Computed values

| Crystal | Space group | System | Functional | Result |
|---|---|---|---|---|
| beta-MoSi2 | P6222 | +1.5% uniaxial deformation along [0001] | DFT-HSE06 | calculated direct gap Eg,dir 1.213 eV; ΔE vs. the undeformed cell 3.511 meV/atom; applied uniaxial stress (σ > 0 for tension) 5.689 GPa |
| rhombohedral BiAlO3 | R3c | - | evGW0@PBEsol | calculated direct gap Eg,dir 4.082 eV |